DFT results

Ag2La4HgSn [Pmmm], Pb atom occupying a Sn lattice site (Pb(Sn)), 1 in 4 | r2SCAN meta-GGA | electronic density of states near the Fermi level (within about 0.4 eV): 0.905 states/eV per atom